Fe₄Co₅ (I4/mmm, #139), on the lattice of Fe4Pd5
functional: hybrid DFT (HSE06)
remark: doubtful: it relaxed to a cell whose proportions differ from the given one's by over 8%
average DOS within approximately ±0.2 eV of the Fermi level: 0.325 states/eV per atom
spin polarization around the Fermi energy: -27.76 %
largest local spin magnetic moment μ_spin: 3.419 μ_B

Ba₂Rh₂Zn (R-3m, #166), -2.4% biaxial strain in the (0001) plane, other dimensions held
functional: DFT (r2SCAN)
remark: doubtful
average DOS within approximately ±0.2 eV of the Fermi level: 0.702 states/eV per atom